At the HISS level, amorphous indium gallium oxide (1:2 In:Ga) with one O replaced by N (mean over sites, Fermi level at the conduction band minimum, against ½N2 and ½O2) (remark: a learned potential made the glass; not checked against measurements, and a related check on crystals missed; a single hole may be bound too weakly) shows an energy required to form the defect in charge state 0 of 4.81 eV.
According to ωB97M-V/C-PCM//B3LYP-D4, the aqueous cleavage of the Si-O bond of Si(OSi(OH)3)(OH)2-OSi(OH)3 (a cluster model of SiO2) by HF with H3O⁺ (3 further explicit waters, etchant at 1 mol/L, its parts already together, associative path) (remark: this method missed its lab check; the change with temperature is unreliable) has a log10 of the pseudo-first-order Eyring rate constant per bond in s⁻¹ at 80 °C and 1 mol/L preassociated etchant of 2.3.
At the transition-state theory on ωB97M-V//r2SCAN+rVV10 with a CCSD(T) cluster correction level, the reaction Si3H8(g) + H* → SiH3* + Si2H6(g) (exchange with a surface group; the molecule's Si atom gives one of its own H atoms to the leaving group, and takes the surface's) at a surface Si atom on Si(001)-(2×1)-H surface with the in-plane lattice strained −1.5% from its unstrained value (2.29 nm² cell) (remark: not checked against measurements; a higher saddle may lie on the way) shows a log10 of the surface reaction rate constant in s⁻¹, starting from the adsorbed state, at 800 °C of 3.1 and a log10 of the surface reaction rate constant in s⁻¹, starting from the adsorbed state, at 1000 °C of 4.7.
At the RPBE on rescaled r2SCAN geometries level, the bound N–vacancy pair, with the vacancy on the Si site, in Pd2Si in P-62m (the lowest of the inequivalent Si sites, N next to 1 Si and 3 Pd, host Si displaced off the lattice sites, including the vacancy's formation, N taken from NH3 with release of H2, removed Si referred to the pure element) (remark: not checked against measurements; the whole cell distorts, so it may depend much on the cell's size) shows a solution energy without ZPE correction of 4.71 eV and a heat of solution with the ZPE correction calculated in r2SCAN of 4.28 eV.